Task: estimate the TASK result for interstitial hydrogen near the interface of an Al₂O₃ layer on In-terminated InP(001) (1.7 Å into the InP from interface 2, the lower cation-terminated (001) face of InP against Al2O3, bonded to 1 P at charge +1, bonded to 1 P at charge -1) (remark: one site in one model; a metastable level in HSE06; the same calculation in HSE06 missed its lab check).
Answer: thermodynamic charge transition level ε(+1/0) referenced to the InP valence band maximum 1.38 eV